formula, symmetry, functional, remark, result
zinc chloride ZnCl₂, "P4₂/nmc, tetragonal", optB88-vdW//rev-vdW-DF2, not checked against measurements; has imaginary modes, Gibbs free energy of formation at 200 °C from solid Zn and Cl₂ gas at 1 bar (harmonic approximation) -1.080 eV per atom; Gibbs free energy of formation at 300 °C from solid Zn and Cl₂ gas at 1 bar (harmonic approximation) -1.029 eV per atom; Gibbs free energy of formation at 400 °C from solid Zn and Cl₂ gas at 1 bar (harmonic approximation) -0.978 eV per atom
niobium boride Nb₃B₄, "Immm, orthorhombic", rev-vdW-DF2, not checked against measurements, "Gibbs formation energy at 200 °C, harmonic phonons -0.783 eV per atom; Gibbs formation energy at 300 °C, harmonic phonons -0.779 eV per atom; Gibbs formation energy at 400 °C, harmonic phonons -0.776 eV per atom"
Rh2P, Fm-3m, RPBE//rev-vdW-DF2, not checked against measurements, harmonic Gibbs free energy of formation at 200 °C from solid Rh and black phosphorus -0.746 eV per atom; harmonic Gibbs free energy of formation at 300 °C from solid Rh and black phosphorus -0.744 eV per atom; harmonic Gibbs free energy of formation at 400 °C from solid Rh and black phosphorus -0.742 eV per atom
tungsten nitride W₂N, "R3̄m, rhombohedral", r2SCAN+rVV10//rev-vdW-DF2, not checked against measurements, Gibbs free energy of formation at 200 °C from solid W and N₂ gas at 1 bar (harmonic approximation) -0.123 eV per atom; Gibbs free energy of formation at 300 °C from solid W and N₂ gas at 1 bar (harmonic approximation) -0.094 eV per atom; Gibbs free energy of formation at 400 °C from solid W and N₂ gas at 1 bar (harmonic approximation) -0.066 eV per atom
Magnéli phase Ti₆O₁₁, -, r2SCAN+rVV10//rev-vdW-DF2, not checked against measurements; has imaginary modes; its phonons are doubtful; open d shells are described poorly without a U; a lower electronic state may exist, Gibbs free energy of formation at 200 °C from solid Ti and O₂ gas at 1 bar (harmonic approximation) -3.055 eV per atom; Gibbs free energy of formation at 300 °C from solid Ti and O₂ gas at 1 bar (harmonic approximation) -2.995 eV per atom; Gibbs free energy of formation at 400 °C from solid Ti and O₂ gas at 1 bar (harmonic approximation) -2.937 eV per atom
C15 ZrZn2, Fd-3m, optB88-vdW//rev-vdW-DF2, not checked against measurements, "Gibbs formation energy at 200 °C, harmonic phonons -0.267 eV per atom; Gibbs formation energy at 300 °C, harmonic phonons -0.261 eV per atom; Gibbs formation energy at 400 °C, harmonic phonons -0.255 eV per atom"
Cu2Al3, P-3m1, optB88-vdW//rev-vdW-DF2, not checked against measurements, "Gibbs formation energy at 200 °C, harmonic phonons -0.177 eV per atom; Gibbs formation energy at 300 °C, harmonic phonons -0.177 eV per atom; Gibbs formation energy at 400 °C, harmonic phonons -0.176 eV per atom"
TaH2, Fm-3m, rev-vdW-DF2, not checked against measurements, Gibbs free energy of formation at 200 °C from solid Ta and H₂ gas at 1 bar (harmonic approximation) 0.142 eV per atom; Gibbs free energy of formation at 300 °C from solid Ta and H₂ gas at 1 bar (harmonic approximation) 0.189 eV per atom; Gibbs free energy of formation at 400 °C from solid Ta and H₂ gas at 1 bar (harmonic approximation) 0.237 eV per atom
L10 PtZn, -, optB88-vdW//rev-vdW-DF2, not checked against measurements, "Gibbs formation energy at 200 °C, harmonic phonons -0.546 eV per atom; Gibbs formation energy at 300 °C, harmonic phonons -0.542 eV per atom; Gibbs formation energy at 400 °C, harmonic phonons -0.538 eV per atom"
MoI3, P63/mcm, RPBE//rev-vdW-DF2, not checked against measurements; has imaginary modes; open d shells are described poorly without a U, Gibbs free energy of formation at 200 °C from solid Mo and I2 gas at 1 bar (harmonic approximation) 0.069 eV per atom; Gibbs free energy of formation at 300 °C from solid Mo and I2 gas at 1 bar (harmonic approximation) 0.126 eV per atom; Gibbs free energy of formation at 400 °C from solid Mo and I2 gas at 1 bar (harmonic approximation) 0.182 eV per atom
Rh₂Al₅ intermetallic, "P6₃/mmc, hexagonal", r2SCAN+rVV10//rev-vdW-DF2, not checked against measurements, "Gibbs formation energy at 200 °C, harmonic phonons -0.767 eV per atom; Gibbs formation energy at 300 °C, harmonic phonons -0.764 eV per atom; Gibbs formation energy at 400 °C, harmonic phonons -0.761 eV per atom"
rhombohedral VI₃, "R3̄, rhombohedral", r2SCAN+rVV10//rev-vdW-DF2, not checked against measurements; open d shells are described poorly without a U, Gibbs free energy of formation at 200 °C from solid V and I2 gas at 1 bar (harmonic approximation) -0.707 eV per atom; Gibbs free energy of formation at 300 °C from solid V and I2 gas at 1 bar (harmonic approximation) -0.648 eV per atom; Gibbs free energy of formation at 400 °C from solid V and I2 gas at 1 bar (harmonic approximation) -0.590 eV per atom
ε-ZrH₂, -, r2SCAN+rVV10//rev-vdW-DF2, not checked against measurements, Gibbs free energy of formation at 200 °C from solid Zr and H₂ gas at 1 bar (harmonic approximation) -0.410 eV per atom; Gibbs free energy of formation at 300 °C from solid Zr and H₂ gas at 1 bar (harmonic approximation) -0.360 eV per atom; Gibbs free energy of formation at 400 °C from solid Zr and H₂ gas at 1 bar (harmonic approximation) -0.310 eV per atom
B13C2, R-3m, RPBE//rev-vdW-DF2, not checked against measurements, "Gibbs formation energy at 200 °C, harmonic phonons -0.084 eV per atom; Gibbs formation energy at 300 °C, harmonic phonons -0.085 eV per atom; Gibbs formation energy at 400 °C, harmonic phonons -0.086 eV per atom"
anti-NiAs-type RhB, -, r2SCAN+rVV10//rev-vdW-DF2, not checked against measurements, "Gibbs formation energy at 200 °C, harmonic phonons -0.462 eV per atom; Gibbs formation energy at 300 °C, harmonic phonons -0.466 eV per atom; Gibbs formation energy at 400 °C, harmonic phonons -0.469 eV per atom"
iridium silicide Ir₃Si, "I4/mcm, tetragonal", rev-vdW-DF2, not checked against measurements, "Gibbs formation energy at 200 °C, harmonic phonons -0.352 eV per atom; Gibbs formation energy at 300 °C, harmonic phonons -0.353 eV per atom; Gibbs formation energy at 400 °C, harmonic phonons -0.353 eV per atom"
zirconium chloride ZrCl₄, "P2/c, monoclinic", rev-vdW-DF2, not checked against measurements; has imaginary modes, Gibbs free energy of formation at 200 °C from solid Zr and Cl₂ gas at 1 bar (harmonic approximation) -1.676 eV per atom; Gibbs free energy of formation at 300 °C from solid Zr and Cl₂ gas at 1 bar (harmonic approximation) -1.616 eV per atom; Gibbs free energy of formation at 400 °C from solid Zr and Cl₂ gas at 1 bar (harmonic approximation) -1.557 eV per atom
titanium phosphide Ti₅P₃, "Pnma, orthorhombic", optB88-vdW//rev-vdW-DF2, not checked against measurements, harmonic Gibbs free energy of formation at 200 °C from solid Ti and black phosphorus -1.117 eV per atom; harmonic Gibbs free energy of formation at 300 °C from solid Ti and black phosphorus -1.112 eV per atom; harmonic Gibbs free energy of formation at 400 °C from solid Ti and black phosphorus -1.107 eV per atom
L12 NbZn3, Pm-3m, optB88-vdW//rev-vdW-DF2, not checked against measurements, "Gibbs formation energy at 200 °C, harmonic phonons -0.123 eV per atom; Gibbs formation energy at 300 °C, harmonic phonons -0.114 eV per atom; Gibbs formation energy at 400 °C, harmonic phonons -0.106 eV per atom"
WAl₄ intermetallic, "Cm, monoclinic", r2SCAN+rVV10//rev-vdW-DF2, not checked against measurements, "Gibbs formation energy at 200 °C, harmonic phonons -0.123 eV per atom; Gibbs formation energy at 300 °C, harmonic phonons -0.119 eV per atom; Gibbs formation energy at 400 °C, harmonic phonons -0.115 eV per atom"
Pt₂Al intermetallic, "Pnma, orthorhombic", r2SCAN+rVV10//rev-vdW-DF2, not checked against measurements, "Gibbs formation energy at 200 °C, harmonic phonons -0.881 eV per atom; Gibbs formation energy at 300 °C, harmonic phonons -0.880 eV per atom; Gibbs formation energy at 400 °C, harmonic phonons -0.879 eV per atom"
C15 HfZn2, Fd-3m, rev-vdW-DF2, not checked against measurements, "Gibbs formation energy at 200 °C, harmonic phonons -0.193 eV per atom; Gibbs formation energy at 300 °C, harmonic phonons -0.188 eV per atom; Gibbs formation energy at 400 °C, harmonic phonons -0.184 eV per atom"
rhodium boride Rh₇B₃, "P6₃mc, hexagonal", r2SCAN+rVV10//rev-vdW-DF2, not checked against measurements, "Gibbs formation energy at 200 °C, harmonic phonons -0.294 eV per atom; Gibbs formation energy at 300 °C, harmonic phonons -0.299 eV per atom; Gibbs formation energy at 400 °C, harmonic phonons -0.305 eV per atom"
niobium iodide NbI₃, "P6₃/mcm, hexagonal", optB88-vdW//rev-vdW-DF2, not checked against measurements; has imaginary modes; open d shells are described poorly without a U, Gibbs free energy of formation at 200 °C from solid Nb and I2 gas at 1 bar (harmonic approximation) -0.512 eV per atom; Gibbs free energy of formation at 300 °C from solid Nb and I2 gas at 1 bar (harmonic approximation) -0.454 eV per atom; Gibbs free energy of formation at 400 °C from solid Nb and I2 gas at 1 bar (harmonic approximation) -0.398 eV per atom